## monoclinic InKP2S7 (No. 5)
DFT (PBEsol) results
calculated minimum direct band gap: 2.083 eV

## α-cristobalite GeO2 (No. 92), uniaxial [110] strain of -0.5%
DFT (PBEsol) results
average Poisson strain: 0.107 %

## AuCu4In3 (P-6m2)
DFT (r2SCAN) results
mean density of states in a window of roughly ±0.2 eV centred on EF: 0.305 states/eV per atom

## hexagonal Ta2CaBa3O9 (No. 194)
rSCAN results
conduction-band effective mass: 0.94 m_e

## CaCl2-type CaBr2
PET-OMAD-S (machine-learned potential) results
polycrystalline shear modulus in the Voigt-Reuss-Hill approximation: 10.04 GPa
VRH-averaged elastic modulus E: 25.87 GPa
Voigt-Reuss-Hill Poisson ratio ν_VRH: 0.288
longitudinal sound speed in the polycrystalline material: 3.120 km s⁻¹
isotropic aggregate VS: 1.703 km s⁻¹
ΘD (elastic): 178.2 K

## In4P2AsSb (P-42m)
MACE-MPA-0+D3(BJ) (machine-learned potential) results
elastic modulus C44: 31.18 GPa
Voigt-Reuss-Hill Poisson ratio ν_VRH: 0.338
empirical Vickers hardness estimate: 3.272 GPa
longitudinal sound speed in the polycrystalline material: 4.128 km s⁻¹
isotropic aggregate VS: 2.041 km s⁻¹
ΘD (elastic): 222.9 K

## hexagonal RuHfN2 (No. 187)
PW91 results
volume per atom: 11.1 Å3/atom

## rhombohedral In2Sc2BN5 (No. 160)
DFT (PBEsol) results
calculated VBM–CBM gap: 0.89 eV

## alpha-berlinite AlPO4, -4.5% axial strain along [11-20] at fixed cross-section
DFT (PBEsol) results
calculated VBM–CBM gap: 5.75 eV
experiment: unstrained AlPO4 (phase not stated): optical gap = 8.1 eV

## CuPt-ordered GaAlAs2 (R3m)
DFT (PBE) results
minimum optical phonon frequency ω_min at the Γ point (imaginary modes negative): 66.22 1/cm

## orthorhombic HfGeO4 (No. 65), under biaxial strain of +1% in the (001) plane
DFT (LDA) results
minimum optical phonon frequency ω_min at the Γ point (imaginary modes negative): 141.3 1/cm
average high-frequency dielectric constant: 4.663
directionally averaged long-wavelength refractive index: 2.159

## trigonal BeCd3S2Se2 (No. 156)
SCAN results
remark: doubtful: it includes the strain energy of another functional's geometry
E_form: -0.74 eV per atom